Computed values

## tetragonal Sr₅Se₄Te in I4/m, tetragonal, point defect As_Se, 1 out of 16
hybrid DFT (HSE06) results
substitution energy E_sub: 3.06 eV

## β-CaB₂H₈ in P4₂/m, tetragonal, point defect Mg_Ca, 1 out of 4
hybrid DFT (HSE06) results
substitution energy E_sub: 2.04 eV

## Ca2RhIr3Sn4 in C222, Pb substituting for Sn (site 2 of 3), 1 in 12
BEEF-vdW results
remark: doubtful: it includes the strain energy of another functional's geometry
substitution energy E_sub: 1.06 eV

## NbMoGe4 in C2/m, Cr substituting for Mo, 1 in 6
PET-OMat-S (machine-learned potential) results
substitution energy E_sub: 0.78 eV

## trigonal germanium carbide (GeC) in P3m1, trigonal, point defect P_C (site 4 of 5), 1 out of 15
MACE-MPA-0+D3(BJ) (machine-learned potential) results
substitution energy E_sub: 0.26 eV

## B20 PtAl in P2₁3, cubic, point defect Fe_Pt, 1 out of 16
PET-OMat-S (machine-learned potential) results
substitution energy E_sub: 1.78 eV

## tetragonal copper selenophosphate (Cu₃PSe₄) in I4̄2m, tetragonal, point defect As_P, 1 out of 4
DFT-PBEsol results
substitution energy E_sub: 0.13 eV

## triclinic Sr₄Hf₃ZrO₁₂ in P1̄, triclinic, point defect P_O (site 6 of 6), 1 out of 24
DFT-PBEsol results
remark: doubtful: two programs disagree under PBEsol
substitution energy E_sub: 7.72 eV

## tetragonal InAl₃P₄ in P4̄m2, tetragonal, point defect Sn_Al (site 1 of 2), 1 out of 12
DFT (LDA) results
remark: doubtful: it includes the strain energy of another functional's geometry
substitution energy E_sub: 1.99 eV

## trigonal Sn₃SeTe₂ in P3̄m1, trigonal, point defect P_Se, 1 out of 4
DFT (LDA) results
remark: doubtful: it includes the strain energy of another functional's geometry
substitution energy E_sub: 0.89 eV

## scheelite calcium tungsten oxide, point defect Te_Ca, 1 out of 8
r²SCAN+rVV10 results
substitution energy E_sub: 9.57 eV

## CuBi, point defect Ge_Bi (11-fold site) in a sheet, 1 out of 16
optB88-vdW results
remark: doubtful: it includes the strain energy of another functional's geometry
substitution energy E_sub: 0.33 eV